Computed values

Crystal, Space group, Method, Harmonic mean of the directional hole effective masses [m_0]
BiSbSTe2, R3m, PBE+D3(BJ), 0.168